Compound & Space group & Method & Result & observed \\
\hline
BaSrPdPt & Amm2 & r2SCAN meta-GGA & electrons per atom (filled shells, Ba 5p) 6.0; band centre from the Fermi level (filled shells, Ba 5p) -13.33 eV; electrons per atom (filled shells, Pd 4d) 9.7; band centre from the Fermi level (filled shells, Pd 4d) -2.29 eV; electrons per atom (filled shells, Pt 5d) 9.5; band centre from the Fermi level (filled shells, Pt 5d) -2.28 eV & - \\
pyr-ferric fluoride & - & r²SCAN+U & Curie Weiss temperature -492 K & FeF3 (rhombohedral, R-3c): Curie-Weiss temperature -610 K (single crystal) \\
YPd2Au4 & I4/mmm & r2SCAN meta-GGA & colour CIELAB (L*) 78; colour CIELAB (a*) 2; colour CIELAB (b*) 1; colour CIELAB (C*) 2 & - \\
Ag2CuGaSe4 & I-4 & r2SCAN meta-GGA & permittivity at 633 nm (ε1) 0.08; permittivity at 633 nm (ε2) 1.1 & - \\
CaZnCo2F8 & Cmmm & r²SCAN+U & electron density of states mass 32 m_e; effective density of conduction states at 300 K 4.6e+21 per cm³; distance to the next conduction band of its spin 0.08 eV; hole density of states mass 20 m_e; effective density of valence states at 300 K 2.3e+21 per cm³; distance to the next valence band of its spin 0.00 eV & - \\
Rb3ScSb2Se6 & C2/m & r²SCAN+rVV10 & quadrupole coupling size (Sb) 12.3 MHz; highest NQR line (Sb) 3.70 MHz & - \\
C7H8Cl3N4ORe & P-1 & r²SCAN+rVV10 & hole mass (at 8° from [110]) 4.2 m_e; hole mass (at 18° from [1−10]) 34 m_e & - \\
RbSrNpBr6 & P-31c & r²SCAN+rVV10 shifted to the HSE06 gap & refractive index at long wavelengths 1.67; electronic permittivity 2.78; refractive index at 589 nm 1.69; birefringence at long wavelengths 0.030; birefringence at 589 nm 0.035; Abbe number 39 & - \\
Ni3Pd4Cu2 & C2/m & r2SCAN meta-GGA & field gradient Vzz (Cu) -1.44 ×10²¹ V/m²; field gradient's asymmetry (Cu) 0.19; quadrupole coupling size (Cu) 7.67 MHz; highest NQR line (Cu) 3.86 MHz & - \\
Ba2SrI6 & P-62m & r²SCAN+rVV10 & hole mass (in the ab plane) 2.6 m_e; hole mass (along c) 1.6 m_e & - \\
Ti6NbZn & P4/mmm & r2SCAN meta-GGA & mean Bader charge (Ti) 0.54 e; mean Bader charge (Nb) -1.69 e; mean Bader charge (Zn) -1.57 e & - \\
Mg4ZrAg5 & P4/mmm & r2SCAN meta-GGA & nearest neighbours (Mg–Ag) 2.84 Å; nearest neighbours (Zr–Ag) 3.01 Å & - \\
Ag7Zn5In & Imm2 & r2SCAN meta-GGA & unscreened plasma energy of free electrons 5.83 eV; least unscreened plasma energy over polarisations 5.68 eV; lowest plasmon 8.39 eV; plasmonic quality −ε1/ε2 at 633 nm 1.2; sunlight absorbed by an opaque piece 21 %; daylight through a 10 nm film 19 % & - \\
ScRu6Ga5 & Cmmm & r2SCAN meta-GGA & log moment slope with log volume 8.12; hydrostatic bulk modulus 205 GPa & - \\
hannebachite (Ca2(SO3)2·H2O) & - & r²SCAN with spin–orbit coupling & valence spin splitting 0.00 meV; valence spin splitting coefficient α 0.00 eV Å; conduction spin splitting 0.00 meV; conduction spin splitting coefficient α 0.00 eV Å & - \\
VRe2O9 & Cmc21 & r²SCAN+U+rVV10 & shear modulus 24.7 GPa; Young's modulus 60.6 GPa; Poisson ratio 0.23; density 5.27 g/cm³; hydrostatic bulk modulus 34.4 GPa; universal anisotropy index 0.47 & - \\
Ce2AmBi3 & P-3m1 & r²SCAN+rVV10 & calculated band gap 0.0 eV & - \\
Nb3Mn & Cmcm & r2SCAN meta-GGA & shear modulus 52.2 GPa; Young's modulus 139 GPa; Poisson ratio 0.33; density 8.25 g/cm³; hydrostatic bulk modulus 136 GPa; universal anisotropy index 0.11 & - \\
Au8ZnSn2 & C2/m & r2SCAN meta-GGA & plasma frequency 5.51 eV; rms Fermi velocity 8.70 ×10⁵ m/s; resistivity times mean free path 15.1 ×10⁻¹⁶ Ω m²; lowest plasma frequency 4.72 eV; highest plasma frequency 6.25 eV; resistivity times mean free path along best axis 12.5 ×10⁻¹⁶ Ω m² & - \\
Fr2KCu2Cl6 & C2/m & r²SCAN+rVV10 & magnetisation 0.033 T; spin polarisation at Fermi level -100 % & - \\
BaLaAuS3 & Pnma & r²SCAN+rVV10 & electron mass (along b) 0.67 m_e; electron mass (along a) 1.4 m_e; electron mass (along c) 1.7 m_e & - \\
Sc2Pd5Al & Pbam & r2SCAN meta-GGA & plasma frequency 2.70 eV; rms Fermi velocity 2.54 ×10⁵ m/s; resistivity times mean free path 18.7 ×10⁻¹⁶ Ω m²; lowest plasma frequency 2.53 eV; highest plasma frequency 2.89 eV; resistivity times mean free path along best axis 17.3 ×10⁻¹⁶ Ω m² & - \\
Ti6Nb2V & C2/m & r2SCAN meta-GGA & mean Bader charge (Ti) 0.44 e; mean Bader charge (Nb) -0.83 e; mean Bader charge (V) -0.99 e & - \\
BaAgIn2 & Cmcm & r2SCAN meta-GGA & energy of formation -0.4 eV/atom & - \\
TiCoGa2 & Cmcm & r2SCAN meta-GGA & mean Bader charge (Ti) 1.38 e; mean Bader charge (Co) -0.88 e; mean Bader charge (Ga) -0.25 e & - \\
C5H12Br3Cu2N & P-1 & r²SCAN+rVV10 & mean Bader charge (N) -1.09 e; mean Bader charge (H) 0.11 e; mean Bader charge (Cu) 0.49 e; mean Bader charge (C) 0.11 e; mean Bader charge (Br) -0.58 e & - \\
ScMg2In4 & Cmmm & r2SCAN meta-GGA & colour CIELAB (L*) 85; colour CIELAB (a*) -2; colour CIELAB (b*) 1; colour CIELAB (C*) 3 & - \\
Ca4Pd3Sb8 & P-4m2 & r²SCAN+rVV10 & mean Bader charge (Ca) 1.39 e; mean Bader charge (Pd) -0.69 e; mean Bader charge (Sb) -0.44 e & - \\
KBaPuBr6 & P4_2nm & r²SCAN+U & magnetisation 0.15 T & - \\
HfNi15Si4 & P4/mmm & r2SCAN meta-GGA & interband ε2 (0.5 eV) 28; interband ε2 (0.75 eV) 51; interband ε2 (1 eV) 53; interband ε2 (1.25 eV) 56; interband ε2 (1.5 eV) 54; interband ε2 (2 eV) 31 & - \\
LiCmMo2O8 & I-4 & r2SCAN meta-GGA & electron density of states mass 3.0 m_e; effective density of conduction states at 300 K 1.3e+20 per cm³; distance to the next conduction band of its spin 0.14 eV; hole mass 17 m_e; hole density of states mass 12 m_e; effective density of valence states at 300 K 1.1e+21 per cm³ & - \\
Y3BiS6 & R-3 & r²SCAN+rVV10 & mean electron mass 0.96 m_e & - \\